According to r2SCAN+rVV10, Ni₂SnPbO₆ (R3) (remark: doubtful: the cell and its end members may not have kept one structure) has a ΔE_mix vs. R3̄ NiSnO₃ and R3̄ NiPbO₃ of 6.664 meV/atom.